Relaxed structures from a DFT study of CH4 adsorbed on a free monolayer of MoSe2

They can include metastable forms and reference structures, such as a clean host or a free molecule. Learned potentials proposed many of the starting structures, and made any amorphous part.

A slab (CH4Mo16Se32), relaxed in r2SCAN+rVV10 with the first atom held:
53
Lattice="13.2216 0 0 -6.6108 11.4502 0 0 0 20" pbc="T T F"
Se 1.653 0.954 5
Se 4.958 0.954 5
Se 8.263 0.954 5
Se 11.569 0.953 4.999
Se 0 3.817 5
Se 3.306 3.816 5
Se 6.611 3.816 5
Se 9.916 3.817 4.999
Se -1.653 6.679 5
Se 1.653 6.679 4.999
Se 4.958 6.678 4.999
Se 8.264 6.679 4.999
Se -3.305 9.541 4.999
Se 0 9.541 4.999
Se 3.306 9.542 4.999
Se 6.611 9.542 4.999
Mo 0 1.908 6.656
Mo 3.305 1.908 6.657
Mo 6.611 1.908 6.657
Mo 9.916 1.908 6.655
Mo -1.653 4.77 6.656
Mo 1.653 4.771 6.656
Mo 4.958 4.771 6.657
Mo 8.264 4.771 6.656
Mo -3.305 7.633 6.656
Mo 0 7.633 6.656
Mo 3.305 7.633 6.655
Mo 6.611 7.633 6.655
Mo -4.958 10.495 6.655
Mo -1.653 10.495 6.656
Mo 1.653 10.495 6.655
Mo 4.958 10.496 6.657
Se 1.652 0.953 8.313
Se 4.958 0.954 8.313
Se 8.264 0.953 8.313
Se 11.569 0.955 8.312
Se 0 3.816 8.312
Se 3.305 3.817 8.313
Se 6.611 3.816 8.313
Se 9.916 3.816 8.312
Se -1.653 6.679 8.312
Se 1.653 6.679 8.312
Se 4.958 6.68 8.313
Se 8.263 6.679 8.312
Se -3.306 9.541 8.312
Se 0 9.541 8.312
Se 3.304 9.541 8.312
Se 6.612 9.54 8.312
H 4.088 11.002 11.348
H 4.978 9.464 11.361
H 5.865 11.004 11.358
C 4.975 10.492 11.72
H 4.969 10.497 12.808

A slab (CH4Mo16Se32), relaxed in r2SCAN+rVV10 with the first atom held:
53
Lattice="13.2216 0 0 -6.6108 11.4502 0 0 0 20" pbc="T T F"
Se 1.653 0.954 5
Se 4.959 0.955 4.999
Se 8.264 0.955 5
Se 11.569 0.954 5
Se 0 3.816 4.999
Se 3.307 3.817 4.999
Se 6.612 3.817 5
Se 9.917 3.817 5
Se -1.652 6.68 5.001
Se 1.653 6.68 4.999
Se 4.959 6.679 5
Se 8.264 6.679 5
Se -3.306 9.542 5
Se 0.001 9.542 5
Se 3.306 9.542 5
Se 6.611 9.542 5
Mo 0.001 1.909 6.657
Mo 3.306 1.909 6.656
Mo 6.611 1.909 6.656
Mo 9.917 1.909 6.657
Mo -1.652 4.771 6.657
Mo 1.653 4.771 6.654
Mo 4.959 4.771 6.656
Mo 8.264 4.771 6.657
Mo -3.305 7.634 6.657
Mo 0.001 7.634 6.657
Mo 3.306 7.633 6.655
Mo 6.611 7.634 6.657
Mo -4.958 10.496 6.657
Mo -1.653 10.497 6.655
Mo 1.653 10.496 6.656
Mo 4.958 10.496 6.657
Se 1.653 0.955 8.313
Se 4.958 0.954 8.312
Se 8.264 0.954 8.313
Se 11.57 0.954 8.313
Se 0.001 3.817 8.313
Se 3.306 3.817 8.312
Se 6.611 3.817 8.313
Se 9.917 3.817 8.313
Se -1.652 6.679 8.313
Se 1.655 6.677 8.311
Se 4.958 6.679 8.313
Se 8.264 6.679 8.313
Se -3.304 9.542 8.313
Se 0 9.544 8.312
Se 3.305 9.541 8.313
Se 6.611 9.542 8.313
H -0.146 7.71 11.109
H 1.453 8.464 11.278
C 0.744 7.775 11.733
H 1.199 6.79 11.816
H 0.468 8.135 12.722

A slab (CH4Mo16Se32), relaxed in r2SCAN+rVV10 with the first atom held:
53
Lattice="13.2216 0 0 -6.6108 11.4502 0 0 0 20" pbc="T T F"
Se 1.653 0.954 5
Se 4.958 0.954 5
Se 8.263 0.954 5
Se 11.569 0.954 5
Se 0 3.817 4.998
Se 3.305 3.817 4.998
Se 6.611 3.817 4.999
Se 9.916 3.817 4.998
Se -1.653 6.681 4.999
Se 1.653 6.68 4.999
Se 4.958 6.681 4.999
Se 8.264 6.679 5.001
Se -3.305 9.542 5.001
Se 0 9.542 5
Se 3.306 9.543 5
Se 6.611 9.542 5.001
Mo 0 1.909 6.656
Mo 3.306 1.909 6.656
Mo 6.611 1.909 6.656
Mo 9.916 1.909 6.655
Mo -1.652 4.771 6.654
Mo 1.653 4.771 6.655
Mo 4.957 4.772 6.654
Mo 8.264 4.771 6.657
Mo -3.305 7.633 6.657
Mo 0 7.634 6.656
Mo 3.305 7.634 6.656
Mo 6.611 7.633 6.657
Mo -4.958 10.496 6.657
Mo -1.653 10.496 6.657
Mo 1.653 10.496 6.656
Mo 4.958 10.496 6.657
Se 1.653 0.955 8.312
Se 4.958 0.955 8.313
Se 8.264 0.955 8.312
Se 11.569 0.955 8.313
Se 0 3.818 8.311
Se 3.305 3.818 8.312
Se 6.608 3.818 8.31
Se 9.919 3.817 8.31
Se -1.652 6.678 8.312
Se 1.653 6.679 8.312
Se 4.958 6.679 8.312
Se 8.264 6.679 8.314
Se -3.305 9.542 8.313
Se 0 9.542 8.313
Se 3.305 9.542 8.313
Se 6.611 9.542 8.313
H 8.118 2.782 11.162
H 8.232 4.555 11.184
C 8.48 3.642 11.724
H 9.56 3.571 11.838
H 8.008 3.66 12.704
